Task: estimate the r2SCAN result for carbon on the oxygen site with added hydrogen near the interface of a-Al$_{2}$O$_{3}$ on a-InGaZn$_{4}$O$_{7}$ (0.3 Å into the amorphous Al2O3 from interface 1) (remark: one site in one model; includes a wider rearrangement of the stack; its depth differs with its charge; the passivant doesn't stay bonded at the defect; a nearby site is lower; a lower state of another sort isn't counted; an unsure charge correction; not checked against measurements).
Answer: E$_{b}$ (positive if bound) vs. interstitial H 6.9 Å into amorphous InGaZn$_{4}$O$_{7}$, E$_{F}$ at the valence band maximum of amorphous InGaZn$_{4}$O$_{7}$ -0.38 eV and H binding energy relative to interstitial H 6.9 Å into a-InGaZn$_{4}$O$_{7}$, positive if bound, E$_{F}$ at midgap of a-InGaZn$_{4}$O$_{7}$ -0.38 eV